r2SCAN run on SrPd₉Ge₂ (I4₁/amd, no. 141) finished: optical absorption per unit volume of a small spherical particle in water between 400 and 700 nm = 16 μm²/μm³, optical absorption per unit volume of a small spherical particle in water between 700 and 1350 nm = 5.1 μm²/μm³
r²SCAN+rVV10 run on ScTlPo₂ (R3̄m, no. 166) finished: optical absorption per unit volume of a small spherical particle in water between 400 and 700 nm = 6.5 μm²/μm³, optical absorption per unit volume of a small spherical particle in water between 700 and 1350 nm = 0.83 μm²/μm³
r2SCAN run on PdCu₂Ag (P4/mmm, no. 123) finished: optical absorption per unit volume of a small spherical particle in water between 400 and 700 nm = 23 μm²/μm³, optical absorption per unit volume of a small spherical particle in water between 700 and 1350 nm = 4.8 μm²/μm³
r2SCAN run on TiCoCu (Cmcm, no. 63) finished: optical absorption per unit volume of a small spherical particle in water between 400 and 700 nm = 12 μm²/μm³, optical absorption per unit volume of a small spherical particle in water between 700 and 1350 nm = 4.5 μm²/μm³
r2SCAN run on TiMo2GaC2 (P63/mmc) finished: optical absorption per unit volume of a small spherical particle in water between 400 and 700 nm = 10 μm²/μm³, optical absorption per unit volume of a small spherical particle in water between 700 and 1350 nm = 4.5 μm²/μm³
r²SCAN+rVV10 run on YPo (Fm3̄m, no. 225) finished: optical absorption per unit volume of a small spherical particle in water between 400 and 700 nm = 21 μm²/μm³, optical absorption per unit volume of a small spherical particle in water between 700 and 1350 nm = 18 μm²/μm³
r2SCAN run on NbPdPt2 (Pmmn) finished: optical absorption per unit volume of a small spherical particle in water between 400 and 700 nm = 7.6 μm²/μm³, optical absorption per unit volume of a small spherical particle in water between 700 and 1350 nm = 3.3 μm²/μm³
r2SCAN run on Ti₂Mn₃Fe (R3̄m, no. 166) finished: optical absorption per unit volume of a small spherical particle in water between 400 and 700 nm = 13 μm²/μm³, optical absorption per unit volume of a small spherical particle in water between 700 and 1350 nm = 3.4 μm²/μm³
r2SCAN run on TiMoP2 (Imm2) finished: optical absorption per unit volume of a small spherical particle in water between 400 and 700 nm = 11 μm²/μm³, optical absorption per unit volume of a small spherical particle in water between 700 and 1350 nm = 3.6 μm²/μm³
r2SCAN run on Nb3Mo2Ru (P4/mmm) finished: optical absorption per unit volume of a small spherical particle in water between 400 and 700 nm = 10 μm²/μm³, optical absorption per unit volume of a small spherical particle in water between 700 and 1350 nm = 2.9 μm²/μm³
r2SCAN run on SrGa₂Si₂ (I4/mmm, no. 139) finished: optical absorption per unit volume of a small spherical particle in water between 400 and 700 nm = 10 μm²/μm³, optical absorption per unit volume of a small spherical particle in water between 700 and 1350 nm = 3.7 μm²/μm³
r2SCAN run on Ca₃Mg₄Pd₄ (Immm, no. 71) finished: optical absorption per unit volume of a small spherical particle in water between 400 and 700 nm = 31 μm²/μm³, optical absorption per unit volume of a small spherical particle in water between 700 and 1350 nm = 3.9 μm²/μm³
r2SCAN run on Sc₈Se (P6̄2m, no. 189) finished: optical absorption per unit volume of a small spherical particle in water between 400 and 700 nm = 20 μm²/μm³, optical absorption per unit volume of a small spherical particle in water between 700 and 1350 nm = 5.0 μm²/μm³
r2SCAN run on ZrAl (Pbcm) finished: optical absorption per unit volume of a small spherical particle in water between 400 and 700 nm = 16 μm²/μm³, optical absorption per unit volume of a small spherical particle in water between 700 and 1350 nm = 4.7 μm²/μm³
r2SCAN run on Ca₂NiCoN₂ (P4₂/mnm, no. 136) finished: optical absorption per unit volume of a small spherical particle in water between 400 and 700 nm = 22 μm²/μm³, optical absorption per unit volume of a small spherical particle in water between 700 and 1350 nm = 7.6 μm²/μm³
r2SCAN run on Sr₃Ni₄In₂ (C2/m, no. 12) finished: optical absorption per unit volume of a small spherical particle in water between 400 and 700 nm = 25 μm²/μm³, optical absorption per unit volume of a small spherical particle in water between 700 and 1350 nm = 6.8 μm²/μm³
r²SCAN+rVV10 run on Ba4PI3 (Cmmm) finished: optical absorption per unit volume of a small spherical particle in water between 400 and 700 nm = 9.6 μm²/μm³, optical absorption per unit volume of a small spherical particle in water between 700 and 1350 nm = 31 μm²/μm³
r2SCAN run on Cu₃Au₂Be₂ (C2/m, no. 12) finished: optical absorption per unit volume of a small spherical particle in water between 400 and 700 nm = 22 μm²/μm³, optical absorption per unit volume of a small spherical particle in water between 700 and 1350 nm = 2.7 μm²/μm³
r2SCAN run on Pd₂Au (Immm, no. 71) finished: optical absorption per unit volume of a small spherical particle in water between 400 and 700 nm = 19 μm²/μm³, optical absorption per unit volume of a small spherical particle in water between 700 and 1350 nm = 4.1 μm²/μm³
r²SCAN+rVV10 run on Sr₄YS₅ (I4/m, no. 87) finished: optical absorption per unit volume of a small spherical particle in water between 400 and 700 nm = 1.1 μm²/μm³, optical absorption per unit volume of a small spherical particle in water between 700 and 1350 nm = 24 μm²/μm³
r2SCAN run on Ta2Cu (I4/mmm) finished: optical absorption per unit volume of a small spherical particle in water between 400 and 700 nm = 14 μm²/μm³, optical absorption per unit volume of a small spherical particle in water between 700 and 1350 nm = 4.4 μm²/μm³
r2SCAN run on ScPd₅Pt₆ (Immm, no. 71) finished: optical absorption per unit volume of a small spherical particle in water between 400 and 700 nm = 14 μm²/μm³, optical absorption per unit volume of a small spherical particle in water between 700 and 1350 nm = 2.8 μm²/μm³
r2SCAN run on Ni₂Cu₂Zn (C2/m, no. 12) finished: optical absorption per unit volume of a small spherical particle in water between 400 and 700 nm = 18 μm²/μm³, optical absorption per unit volume of a small spherical particle in water between 700 and 1350 nm = 5.1 μm²/μm³
r2SCAN run on Heusler ScCu2In (Fm-3m) finished: optical absorption per unit volume of a small spherical particle in water between 400 and 700 nm = 18 μm²/μm³, optical absorption per unit volume of a small spherical particle in water between 700 and 1350 nm = 6.2 μm²/μm³